Simulation summary

1. amorphous InGaZnO$_4$ generated with a cooling rate of 270 K/ps, O atom (bonded to 1 In and 3 Ga; 3.80 Å from the defect) at interstitial H (charge +1; as a hydroxyl; nearest metals Ga at 2.3 Å, Ga at 2.5 Å, In at 3.2 Å, Ga at 3.4 Å and In at 3.5 Å): r²SCAN (remark: not checked against measurements; a learned potential made the glass; includes a lasting rearrangement of the glass; without the cell's charged background, about 0.2 eV higher per unit of positive charge; with the core hole its sign may differ) initial-state O 1s core-level shift (CLS) from the mean O binding energy in the defect-free film 0.45 eV, initial-state chemical shift of the O 1s XPS binding energy from the same atom's defect-free value -0.05 eV
2. anatase cell of 8 TiO$_2$ units in which lead replaces 2 of the titanium atoms and 2 oxygen atoms are missing, lowest-energy config. found, stress = 0, SG P-1: PBEsol (remark: not checked against measurements; the anatase cell is probably only metastable) lowest non-acoustic phonon frequency at the gamma point (22-atom cell, LO-TO splitting omitted) 41 1/cm, ω$_{max}$(Γ) (optical modes, 22-atom cell, no LO-TO splitting) 896 1/cm
3. wurtzite zinc(II) oxide (P6$_3$mc), fluorine interstitial (F$_{i}$), net charge -1 e: HSE06 F–Zn distance (4th to 6th nearest Zn atoms) 2.53 Å, F–Zn stretching force constant for the 4th to 6th nearest Zn atoms -0.3 eV/Å²
4. hexagonal silicon carbide (P6$_3$mc), silicon recoil atom, one simulation of a 24.8 eV primary knock-on atom with 4 bonds to carbon on one of the crystallographically distinct 4H sites, supercell of 192 atoms at 0 K, launched in the [0 1 -1 0.21] direction, 68° from head-on to a bonded atom, along a line missing the silicon atom 2.6 Å ahead by 1.7 Å: PBEsol on r2SCAN geometries (remark: not checked against measurements) E$_{stored}$ (relaxed defect configuration) 13.67 eV